Computed values

At the DFT (r2SCAN) level, La₄O₄Se₄Ti in C2/m shows an occupation n_5d per La atom of 1.4, a lanthanum 5d band centre (filled states only, valence band top at zero) of -2.98 eV, an occupation n_4f per La atom of 0.2, a lanthanum 4f band centre (filled states only, valence band top at zero) of -2.08 eV, an occupation n_3d per Ti atom of 2.3 and a titanium 3d band centre (filled states only, valence band top at zero) of -3.17 eV. Experimentally, Cu3Mn4ThO12 (Im-3) has a Curie temperature of 450 K (CaCu3Mn4O12 type, approximate). At the DFT (r2SCAN) level, Cu3Mn4ThO12 in Im-3 shows a Curie temp. of 530 K, a TMF of 622 K and a paramagnetic Curie temperature θp of 622 K. According to DFT (r2SCAN), BiO₁₂Re₃ in R3c has a minimum Re–O interatomic distance of 1.69 Å and a minimum Bi–O interatomic distance of 2.29 Å. According to hybrid DFT (HSE06), CdH₆KRh in P312 has a calculated minimum vertical gap between the valence and conduction bands of 4.33 eV and a bandgap calculated with spin–orbit coupling (SOC) of 3.20 eV. At the r2SCAN+rVV10 level, NaS₃SbZn in P2₁/m shows an energy above the ground-state hull of 97 meV/atom, an E_coh of 3.24 eV atom⁻¹, a D_calc of 3.31 g cm⁻³ and a spin-orbit-corrected formation energy per atom of -0.765 eV atom⁻¹. At the r2SCAN shifted to the HSE06 gap level, CuSe₇SiY₃ in P6₃ shows a static refractive index n(0) of 2.75, a high-frequency dielectric constant of 7.56, a RI at 589 nm of 2.98, an optical anisotropy Δn in the long-wavelength limit of 0.069, a Δn at 589 nm of 0.108 and a photon energy at which the direct absorption coefficient reaches 1 μm⁻¹ of 2.91 eV. According to DFT (r2SCAN), CrMn₃ in P4/mmm has a mean Cr spin magnetic moment including the spin polarization it induces of 3.41 Bohr magnetons. According to DFT (r2SCAN), PtRh₆Sn in C2/m has a dNN(Rh–Rh) of 2.70 Å, a minimum Rh–Pt interatomic distance of 2.71 Å and a minimum Rh–Sn interatomic distance of 2.74 Å.